Relaxed structures from a DFT study of these cases:
- an O vacancy with added F near the interface of amorphous HfO2 on amorphous Al2O3
- an O vacancy near the interface of amorphous HfO2 on amorphous Al2O3

They can include metastable forms and reference structures, such as a clean host or a free molecule. Learned potentials proposed many of the starting structures, and made any amorphous part.

A periodic cell (Al52FHf40O157, charge +1), relaxed in r2SCAN:
250
Lattice="11 0 0 0 11 0 0 0 23.3476" pbc="T T T"
Al 3.318 7.142 0.011
O 0.761 4.494 0.146
Hf 0.069 6.531 0.223
Hf 1.194 9.463 0.347
Hf 4.693 2.276 0.435
O 9.678 3.071 0.514
O 3.764 5.432 0.527
O 2.423 0.134 0.574
O 7.147 7.241 0.625
Hf 8.175 1.836 0.81
Hf 4.52 9.976 0.98
O 10.107 8.233 1.143
Hf 8.1 8.917 1.073
O 1.768 7.569 1.164
O 4.429 7.814 1.325
O 8.612 10.972 1.478
O 7.499 4.954 1.589
O 0.972 1.902 1.687
Hf 5.371 5.791 1.828
O 6.341 9.806 1.755
O 5.078 3.736 1.945
O 4.42 1.141 2.023
O 10.215 5.655 2.032
Hf 0.067 3.745 2.133
O 0.948 9.776 2.388
O 7.087 1.754 2.65
O 3.501 9.918 2.717
Hf 2.326 0.674 2.766
O 1.678 4.354 2.987
Hf 2.913 7.978 3.058
Hf 10.701 8.216 3.144
O 8.457 8.99 3.15
Hf 8.442 5.253 3.337
O 3.938 6.272 3.328
Hf 7.407 10.859 3.321
O 9.549 3.473 3.547
O 6.607 6.442 3.483
Hf 5.248 2.598 3.645
O 1.232 7.066 3.671
O 3.414 1.825 4.121
O 9.435 6.942 4.213
O 7.079 3.969 4.347
O 8.935 0.501 4.509
O 1.213 0.788 4.454
O 4.481 4.212 4.549
Hf 2.557 5.141 4.537
Hf 7.464 7.93 4.724
O 6.313 9.732 4.652
Hf 8.381 2.475 5.039
O 3.174 8.408 5.01
O 10.811 9.082 4.976
O 6.41 1.585 5.184
Hf 10.732 0.038 5.513
Hf 5.747 5.533 5.521
O 1.801 3.543 5.557
O 7.76 6.052 5.728
O 5.717 7.553 5.819
Hf 4.633 9.292 5.926
O 1.376 6.104 6.05
O 4.118 0.25 6.065
Hf 2.55 1.64 6.072
O 10.244 2.001 6.167
O 10.081 5.166 6.213
Hf 10.504 7.243 6.164
O 8.543 8.683 6.194
O 3.84 5.633 6.561
O 4.227 2.786 6.822
O 1.381 0.029 6.88
O 8.144 3.189 6.889
Hf 5.619 1.279 7.132
Hf 0.661 4.238 7.086
O 6.281 4.971 7.419
O 0.914 8.224 7.391
O 7.698 0.837 7.525
Hf 8.394 5.13 7.497
O 9.891 10.581 7.497
Hf 2.625 6.96 7.562
Hf 7.898 9.85 7.626
O 5.828 10.121 7.645
O 1.565 2.504 7.839
O 3.711 8.713 7.797
O 9.474 7.037 7.887
Hf 9.421 1.812 8.07
Hf 4.657 4.153 8.277
O 10.076 3.808 8.426
Hf 0.68 9.949 8.432
O 1.383 5.572 8.487
O 3.755 0.89 8.614
O 5.855 2.553 8.768
O 3.894 5.939 9.146
Hf 4.283 10.073 9.245
O 0.035 0.834 9.405
F 6.2 7.201 9.409
O 8.193 9.249 9.446
Hf 2.159 1.782 9.648
O 8.396 5.467 9.554
O 3.184 3.592 9.666
Hf 9.306 7.351 9.914
O 2.217 10.257 9.878
O 8.859 2.18 10.004
O 10.947 8.684 9.978
O 5.961 0.135 10.154
Hf 2.176 5.315 10.337
O 2.493 7.56 10.304
O 0.838 3.769 10.54
Hf 9.592 4.071 10.528
Hf 5.549 2.081 10.743
Hf 4.719 6.984 10.742
O 5.589 4.132 10.819
O 4.963 8.965 10.867
O 10.52 6.076 11.011
O 3.71 1.53 11.211
Hf 7.102 9.735 11.164
Hf 10.144 0.881 11.309
Hf 1.387 8.922 11.444
O 8.315 7.98 11.539
O 1.262 1.438 11.613
O 8.197 0.29 11.803
O 3.325 5.861 11.981
O 10.174 2.727 12.116
O 8.271 4.447 12.059
Al 6.541 4.782 12.098
O 6.187 6.53 12.104
O 10.871 10.13 12.148
Al 0.886 3.182 12.231
O 6.418 2.092 12.624
Al 2.741 1.215 12.702
Al 10.747 6.271 12.782
O 1.125 7.433 12.855
Al 7.495 7.397 13.031
O 0.672 4.784 13.071
O 6.832 9.162 13.09
O 2.131 10.391 13.123
Al 8.073 1.377 13.34
O 2.263 2.913 13.35
O 4.215 0.637 13.633
O 9.083 6.357 13.567
Al 2.824 6.568 13.585
O 9.782 0.764 13.685
O 6.598 4.588 13.877
O 3.603 8.201 13.876
Al 0.286 10.689 13.881
Al 8.382 4.569 13.994
Al 5.574 1.597 14.138
Al 3.571 10.008 14.245
O 8.616 2.832 14.3
O 6.971 0.549 14.543
O 4.396 5.883 14.471
Al 1.537 4.093 14.668
Al 6.816 9.792 14.734
O 0.865 1.196 14.842
O 6.766 7.298 14.771
Al 10.205 2.133 14.906
O 1.984 5.835 15.043
Al 4.919 7.549 14.995
Al 5.392 4.625 15.134
O 10.811 9.641 15.214
O 10.832 3.824 15.312
O 5.152 9.508 15.309
O 5.19 2.822 15.371
O 8.21 9.206 15.648
O 8.434 5.205 15.805
O 3.023 10.775 15.755
Al 8.205 7.321 15.916
Al 2.179 1.329 16.026
O 2.387 3.181 15.977
O 9.978 7.087 16.216
O 9.663 1.222 16.328
Al 10.249 5.188 16.431
Al 9.331 10.423 16.371
Al 0.062 8.455 16.504
O 4.299 7.357 16.657
Al 2.296 6.258 16.788
O 5.857 4.9 16.876
Al 4.329 10.292 16.986
Al 5.504 2.39 17.134
O 1.63 7.917 17.141
O 5.282 0.721 17.291
O 7.245 2.848 17.342
Al 7.638 4.656 17.328
O 0.743 5.495 17.328
O 7.355 7.176 17.499
Al 8.517 1.664 17.564
O 10.357 9.694 17.638
O 8.018 10.986 17.615
O 2.49 1.536 17.732
Al 2.545 3.379 17.766
Al 5.602 7.621 17.808
O 9.606 4.375 17.936
O 3.205 5.168 17.877
O 5.529 9.341 18.025
O 2.961 10.062 18.195
O 4.418 3.157 18.404
Al 4.912 4.973 18.447
Al 2.123 8.647 18.681
Al 6.878 10.25 18.701
O 1.184 3.533 18.941
Al 0.177 5.033 19.009
O 9.127 2.062 19.137
O 7.627 5.123 19.067
Al 2.696 0.501 19.241
O 5.315 6.578 19.172
Al 10.706 10.373 19.241
Al 8.014 6.975 19.27
O 9.733 6.879 19.504
O 7.665 8.868 19.513
O 0.868 0.63 19.551
Al 8.833 3.847 19.592
O 0.691 8.983 19.677
O 1.133 6.248 19.943
O 3.071 7.913 19.941
O 6.712 0.434 20.094
Al 1.014 2.3 20.198
O 2.767 1.984 20.281
O 5.375 4.43 20.268
Al 3.996 3.202 20.376
Al 0.017 7.546 20.446
O 9.464 10.791 20.395
Al 8.275 1.285 20.538
O 10.292 4.225 20.541
O 3.79 10.639 20.535
Al 2.702 6.299 20.768
O 7.867 3.056 20.891
Al 5.73 6.088 20.981
O 7.272 6.977 21.002
O 3 4.52 21.117
Al 3.988 8.887 21.141
Al 7.259 8.717 21.217
Al 5.29 0.307 21.256
O 5.082 2.241 21.423
O 5.674 9.373 21.55
Al 6.395 3.49 21.65
O 4.332 6.962 21.72
O 0.486 2.395 21.912
Al 9.559 10.631 22.138
O 0.089 8.072 22.162
O 8.484 1.007 22.32
Al 10.386 3.854 22.34
O 6.39 5.098 22.427
O 1.949 6.329 22.417
O 8.416 9.3 22.432
O 9.455 5.526 22.723
O 3.117 8.958 22.781
Al 2.516 4.545 22.892
O 0.095 10.943 22.905
O 5.156 0.387 23.037
O 2.822 2.779 23.236
Al 1.346 1.525 23.291
O 6.627 2.716 23.309
Al 7.791 5.713 23.329

A periodic cell (Al52FHf40O157, charge +1), relaxed in r2SCAN:
250
Lattice="11 0 0 0 11 0 0 0 23.3476" pbc="T T T"
Al 3.302 7.148 0.022
O 0.755 4.507 0.149
Hf 0.059 6.542 0.227
Hf 1.177 9.478 0.329
Hf 4.691 2.306 0.433
O 2.416 0.15 0.521
O 9.669 3.104 0.521
O 3.742 5.446 0.541
O 7.104 7.273 0.619
Hf 8.167 1.863 0.817
Hf 4.503 9.985 0.936
Hf 8.084 8.945 1.097
O 1.723 7.588 1.217
O 10.056 8.21 1.156
O 4.422 7.796 1.325
O 8.553 10.984 1.46
O 0.957 1.92 1.637
O 7.518 4.999 1.56
Hf 5.418 5.81 1.755
O 6.286 9.796 1.792
O 5.075 3.764 1.928
O 4.394 1.153 2.002
O 10.255 5.684 2.047
Hf 0.077 3.751 2.131
O 0.883 9.821 2.356
O 7.049 1.783 2.62
O 3.447 9.904 2.633
Hf 2.262 0.652 2.703
O 1.686 4.354 2.991
Hf 2.992 7.952 3.063
Hf 10.781 8.156 3.11
O 8.416 9.039 3.16
Hf 8.44 5.274 3.326
Hf 7.294 10.884 3.318
O 4.05 6.273 3.418
O 6.628 6.516 3.411
O 9.514 3.482 3.509
Hf 5.179 2.589 3.616
O 1.319 7.016 3.728
O 3.36 1.738 4.081
O 6.997 3.987 4.25
O 9.458 6.956 4.176
O 1.073 0.872 4.328
O 8.862 0.539 4.429
O 4.371 4.153 4.559
Hf 2.486 5.181 4.582
Hf 7.482 7.973 4.697
O 6.37 9.779 4.789
O 10.774 9.061 4.916
Hf 8.312 2.485 4.957
O 3.186 8.489 4.959
O 6.334 1.563 5.092
Hf 5.664 5.606 5.268
Hf 10.626 0.038 5.389
O 1.708 3.537 5.549
O 7.755 6.003 5.571
O 5.752 7.575 5.783
Hf 2.425 1.565 5.944
Hf 4.599 9.239 6.044
O 3.979 0.165 6.13
Hf 10.446 7.188 6.133
O 10.14 2.012 6.169
O 10.037 5.088 6.189
O 1.25 6.094 6.159
O 8.555 8.512 6.274
O 3.785 5.781 6.399
O 4.057 2.652 6.651
O 1.256 10.986 6.696
O 8.062 3.212 6.795
Hf 5.511 1.232 7.088
Hf 0.643 4.123 7.131
O 6.153 5.041 7.192
Hf 8.271 5.103 7.33
O 9.765 10.609 7.307
O 7.579 0.83 7.438
O 0.79 8.248 7.391
Hf 7.834 9.845 7.538
Hf 2.43 7.013 7.679
O 5.805 10.067 7.686
Hf 4.407 4.231 7.833
O 1.56 2.347 7.868
O 9.523 6.827 7.934
O 3.659 8.651 7.853
Hf 9.227 1.839 8.062
O 2.134 5.005 8.236
Hf 0.525 10.079 8.319
O 5.861 2.736 8.42
O 10.021 3.815 8.517
O 4.134 0.936 8.842
O 4.439 5.915 9.271
O 10.565 0.757 9.376
O 7.887 5.601 9.433
O 8.277 9.286 9.36
Hf 4.169 9.957 9.43
O 2.074 10.621 9.47
O 3.726 3.413 9.593
Hf 2.306 1.852 9.706
O 8.17 2.45 9.756
O 1.989 7.114 9.771
Hf 9.443 7.409 9.837
O 10.916 8.771 9.934
F 5.768 8.292 10.035
Hf 5.43 2.148 10.309
Hf 2.719 5.252 10.338
Hf 6.141 6.161 10.297
O 5.831 10.938 10.446
O 1.439 3.686 10.542
Hf 9.17 3.979 10.493
O 5.858 4.155 10.809
O 10.261 5.949 10.943
O 3.429 9.175 11.089
Hf 7.256 9.757 11.114
O 3.736 1.627 11.292
O 8.024 7.698 11.27
Hf 1.537 8.678 11.303
Hf 10.36 0.616 11.367
O 1.299 1.345 11.575
O 10.211 2.685 11.621
O 8.315 0.338 11.745
Al 0.89 3.179 12.126
O 3.176 5.71 12.137
O 8.24 4.378 12.205
O 0.077 9.957 12.22
O 6.234 6.175 12.26
Al 6.494 4.243 12.442
O 6.411 2.342 12.62
Al 2.796 1.191 12.74
Al 10.711 6.162 12.68
O 1.105 7.31 12.723
Al 7.477 7.252 13.004
O 6.98 9.079 13.007
O 0.46 4.634 13.107
Al 8.205 1.439 13.262
O 2.141 2.825 13.398
O 2.155 10.556 13.385
O 9.082 6.373 13.546
O 4.335 0.618 13.602
O 9.995 0.847 13.572
Al 2.867 6.549 13.643
O 3.558 8.194 14.014
Al 0.43 10.678 13.981
Al 5.647 1.62 14.095
Al 8.462 4.597 14.104
O 8.784 2.844 14.235
O 6.674 4.484 14.174
Al 3.642 10.04 14.292
O 7.069 0.546 14.381
O 4.422 5.843 14.55
Al 6.876 9.776 14.643
Al 1.505 4.065 14.671
O 6.786 7.29 14.769
Al 10.295 2.127 14.983
O 1.959 5.818 15.044
Al 4.939 7.542 15.028
O 0.855 1.164 15.093
O 10.794 9.639 15.245
Al 5.354 4.573 15.281
O 5.241 9.506 15.279
O 5.202 2.725 15.467
O 10.87 3.808 15.453
O 8.211 9.222 15.655
O 3.209 10.89 15.816
O 8.5 5.213 15.865
Al 8.216 7.352 15.93
O 2.452 3.225 15.996
Al 2.268 1.378 16.083
O 9.988 7.106 16.247
O 9.567 1.204 16.292
Al 9.323 10.411 16.415
Al 10.295 5.22 16.493
Al 0.076 8.464 16.529
O 4.299 7.341 16.684
Al 2.342 6.28 16.789
O 5.872 4.908 16.964
O 1.656 7.943 17.146
Al 4.37 10.325 17.067
Al 5.54 2.35 17.234
O 7.272 2.87 17.389
Al 7.657 4.694 17.374
O 0.788 5.54 17.376
O 5.423 0.671 17.547
O 7.361 7.175 17.507
Al 8.522 1.66 17.601
O 10.371 9.696 17.667
O 8.047 10.979 17.682
O 2.583 1.584 17.785
Al 2.58 3.422 17.786
Al 5.609 7.603 17.825
O 3.238 5.187 17.912
O 9.65 4.431 18.007
O 5.498 9.305 18.042
O 2.956 10.095 18.219
O 4.448 3.168 18.466
Al 4.934 4.98 18.519
Al 2.131 8.669 18.692
Al 6.788 10.327 18.691
O 1.216 3.549 18.959
Al 0.213 5.038 19.037
O 7.642 5.156 19.111
O 9.153 2.087 19.161
O 5.34 6.595 19.215
Al 2.701 0.525 19.277
Al 7.99 7.028 19.304
Al 10.709 10.39 19.26
O 0.866 0.662 19.532
O 7.565 8.901 19.527
Al 8.852 3.881 19.622
O 9.698 6.995 19.559
O 0.719 9.021 19.71
O 3.081 7.923 19.944
O 1.111 6.283 19.978
O 6.714 0.457 20.146
Al 1.007 2.317 20.205
O 2.754 1.989 20.345
O 5.372 4.454 20.316
Al 3.982 3.213 20.411
O 9.465 10.801 20.411
Al 0.013 7.598 20.473
Al 8.283 1.305 20.553
O 10.312 4.255 20.565
O 3.802 10.65 20.554
Al 2.691 6.322 20.781
O 7.872 3.086 20.905
Al 5.726 6.118 21.018
O 2.985 4.546 21.124
O 7.272 7.002 21.062
Al 7.236 8.754 21.24
Al 3.985 8.896 21.153
Al 5.294 0.333 21.282
O 5.08 2.263 21.444
O 5.65 9.386 21.626
Al 6.396 3.515 21.666
O 4.317 6.977 21.739
O 0.466 2.409 21.908
O 0.104 8.121 22.193
Al 9.544 10.649 22.154
O 8.493 1.04 22.328
Al 10.38 3.867 22.353
O 1.936 6.353 22.436
O 8.404 9.322 22.449
O 6.359 5.123 22.47
O 9.455 5.558 22.719
O 3.098 8.954 22.791
Al 2.505 4.559 22.899
O 0.084 10.963 22.903
O 5.183 0.421 23.055
O 2.819 2.798 23.224
Al 1.343 1.539 23.256
O 6.63 2.744 23.311
Al 7.791 5.776 23.297

A periodic cell (Al52FHf40O157, net moment 1 μB), relaxed in r2SCAN:
250
Lattice="11 0 0 0 11 0 0 0 23.3476" pbc="T T T"
Al 7.776 5.749 0.002
Al 3.318 7.185 0.041
O 0.76 4.541 0.157
Hf 0.049 6.579 0.262
Hf 4.71 2.31 0.439
Hf 1.198 9.532 0.355
O 2.42 0.194 0.535
O 9.68 3.093 0.513
O 3.766 5.48 0.548
O 7.099 7.272 0.637
Hf 8.182 1.846 0.809
Hf 4.513 10.015 0.992
Hf 8.053 8.961 1.108
O 1.732 7.634 1.199
O 10.031 8.238 1.162
O 4.423 7.849 1.355
O 8.6 10.983 1.47
O 7.481 4.998 1.611
O 1.001 1.968 1.688
O 6.31 9.852 1.82
Hf 5.372 5.851 1.873
O 4.408 1.156 2.004
O 5.071 3.772 1.955
O 10.191 5.667 2.035
Hf 0.072 3.796 2.156
O 0.839 9.909 2.355
O 7.055 1.766 2.59
O 3.401 9.943 2.656
Hf 2.354 0.75 2.766
O 1.645 4.441 3.053
Hf 2.887 8.003 3.105
Hf 10.637 8.388 3.151
O 8.437 9.047 3.197
O 3.898 6.285 3.335
Hf 8.432 5.284 3.361
Hf 7.371 10.907 3.401
O 9.546 3.487 3.527
O 6.605 6.478 3.529
Hf 5.31 2.632 3.644
O 1.147 7.246 3.763
O 3.513 1.821 4.148
O 9.421 6.986 4.217
O 7.095 3.96 4.349
O 9.003 0.577 4.439
O 1.29 0.856 4.46
O 4.532 4.221 4.612
Hf 2.642 5.116 4.615
O 6.329 9.727 4.716
Hf 7.495 7.954 4.818
Hf 8.416 2.504 5.046
O 3.247 8.532 4.983
O 10.725 9.163 5.01
O 6.484 1.516 5.088
Hf 10.77 0.117 5.474
O 1.921 3.479 5.557
Hf 5.74 5.531 5.658
O 7.766 6.026 5.761
O 5.771 7.552 5.902
Hf 10.619 7.148 6.043
Hf 4.686 9.255 6.043
O 4.231 0.238 6.082
Hf 2.67 1.607 6.121
O 10.072 5.041 6.07
O 1.363 6.012 6.056
O 10.294 2.084 6.185
O 8.495 8.63 6.378
O 3.83 5.841 6.475
O 1.456 0.003 6.823
O 8.087 3.158 6.904
O 4.397 2.797 6.994
Hf 0.637 4.095 6.997
Hf 5.71 1.213 7.14
O 0.985 8.196 7.303
O 7.756 0.787 7.373
O 9.958 10.606 7.374
O 6.287 4.982 7.546
Hf 8.452 5.082 7.464
Hf 2.594 6.912 7.677
O 1.642 2.443 7.81
O 9.705 6.86 7.825
Hf 8.007 9.836 7.835
O 5.912 10.121 7.777
O 3.737 8.66 7.883
Hf 9.409 1.75 8.079
Hf 0.66 9.925 8.328
O 10.082 3.773 8.399
O 1.476 5.329 8.418
O 3.78 0.776 8.621
Hf 4.905 3.984 8.647
O 5.982 2.261 8.946
O 0.058 0.908 9.311
O 4.108 5.897 9.282
Hf 4.23 9.993 9.375
O 8.392 5.445 9.516
Hf 2.159 1.688 9.619
O 3.164 3.534 9.687
O 8.794 10.42 9.692
Hf 9.48 7.226 9.815
O 2.101 10.315 9.767
O 8.748 2.212 9.929
F 5.843 8.358 9.942
O 10.988 8.645 9.888
O 2.23 7.28 9.999
Hf 2.103 5.184 10.303
O 0.76 3.692 10.541
Hf 9.553 3.977 10.505
O 5.814 10.836 10.475
O 5.635 3.949 10.768
Hf 5.652 1.839 10.916
Hf 4.435 7.07 10.886
O 10.585 5.986 10.974
Hf 7.423 9.753 11.051
Hf 10.083 0.71 11.153
O 3.734 1.484 11.211
O 3.701 8.933 11.178
O 8.37 7.915 11.347
Hf 1.509 8.889 11.34
O 1.252 1.378 11.577
O 8.139 0.43 11.897
O 10.092 2.575 12.043
O 8.249 4.438 12.041
Al 6.51 4.745 12.045
O 3.225 5.9 12.021
O 6.142 6.51 11.964
O 10.907 10.079 12.101
Al 0.795 3.072 12.218
Al 2.73 1.192 12.688
Al 10.753 6.241 12.744
O 6.421 2.167 12.758
O 1.13 7.409 12.806
Al 7.499 7.373 12.901
O 6.955 9.142 12.979
O 0.571 4.7 13.079
O 2.108 10.421 13.171
O 2.217 2.889 13.317
Al 8.125 1.406 13.408
O 9.067 6.378 13.493
O 4.222 0.649 13.638
Al 2.753 6.601 13.64
O 9.768 0.7 13.799
O 6.578 4.639 13.845
Al 0.3 10.678 13.859
Al 8.364 4.585 13.963
O 3.546 8.196 13.96
Al 5.584 1.565 14.217
Al 3.564 10.015 14.24
O 8.665 2.866 14.326
O 4.364 5.887 14.483
O 6.991 0.524 14.57
Al 6.854 9.748 14.649
Al 1.516 4.058 14.651
O 6.762 7.324 14.696
O 0.879 1.204 14.862
Al 10.233 2.114 14.956
Al 4.915 7.56 14.998
Al 5.387 4.637 15.127
O 1.926 5.819 15.05
O 5.185 9.509 15.249
O 10.844 9.635 15.214
O 5.207 2.84 15.396
O 10.855 3.802 15.376
O 8.23 9.2 15.62
O 8.426 5.227 15.775
O 3.053 10.787 15.765
Al 8.206 7.325 15.866
Al 2.197 1.336 16.027
O 2.415 3.19 15.966
O 9.983 7.084 16.186
Al 9.34 10.435 16.342
O 9.695 1.234 16.385
Al 10.247 5.189 16.429
Al 0.058 8.456 16.503
O 4.327 7.382 16.663
Al 2.256 6.254 16.794
O 5.859 4.916 16.874
Al 4.343 10.308 16.986
O 1.632 7.925 17.144
Al 5.508 2.42 17.157
O 5.275 0.75 17.287
Al 7.645 4.681 17.323
O 7.251 2.865 17.364
O 0.716 5.521 17.36
O 7.37 7.185 17.472
Al 8.52 1.671 17.583
O 10.346 9.696 17.633
O 8.016 10.995 17.604
O 2.478 1.554 17.738
Al 2.538 3.393 17.765
Al 5.627 7.643 17.802
O 9.573 4.39 17.926
O 3.196 5.186 17.867
O 5.543 9.364 18.013
O 2.969 10.079 18.201
O 4.409 3.184 18.411
Al 4.905 5.003 18.445
Al 2.125 8.664 18.682
Al 6.89 10.263 18.699
O 1.17 3.559 18.945
Al 0.159 5.067 19.038
O 7.617 5.147 19.068
Al 2.691 0.52 19.247
O 9.143 2.07 19.151
O 5.322 6.607 19.168
Al 10.696 10.386 19.235
Al 8.018 6.989 19.265
O 9.742 6.888 19.504
O 7.666 8.875 19.508
O 0.861 0.644 19.557
Al 8.817 3.86 19.589
O 0.687 8.998 19.673
O 1.128 6.269 19.975
O 3.066 7.938 19.952
O 6.71 0.451 20.086
Al 1.004 2.32 20.197
O 2.759 2.012 20.279
O 5.357 4.462 20.268
Al 3.981 3.236 20.391
O 9.454 10.787 20.397
Al 8.273 1.297 20.54
O 10.266 4.255 20.547
Al 0.012 7.572 20.465
O 3.783 10.666 20.542
Al 2.698 6.335 20.798
O 7.84 3.063 20.866
Al 5.73 6.115 20.984
O 7.274 6.998 20.999
O 2.99 4.557 21.136
Al 7.258 8.735 21.218
Al 3.986 8.911 21.15
Al 5.291 0.33 21.256
O 5.075 2.268 21.423
O 5.673 9.398 21.532
Al 6.391 3.515 21.65
O 4.334 6.992 21.727
O 0.493 2.442 21.912
Al 9.544 10.635 22.147
O 0.067 8.111 22.176
O 8.481 1.024 22.311
Al 10.383 3.898 22.357
O 6.399 5.122 22.416
O 1.95 6.383 22.446
O 8.386 9.32 22.452
O 9.444 5.564 22.738
O 3.127 8.99 22.795
Al 2.519 4.595 22.916
O 0.08 10.975 22.894
O 5.175 0.411 23.037
O 2.84 2.83 23.241
Al 1.359 1.588 23.292
O 6.638 2.747 23.301
